| Crystal | Case | Theory | Quadrupole coupling eQVzz/h of ⁶⁹Ga [MHz] | Net spin on the atom (in its Voronoi cell) [electrons] |
|---|---|---|---|---|
| GaN | Li(Ga) defect, charge -1, spin 1/2, about C3v symmetry, nucleus: Ga with 4 N at 1.94 to 1.95 Å, 4.37 Å from the atom with the most spin, mean of 6 alike | DD-PBE0 on HSE06 geometries | 2.19 | 0.001 |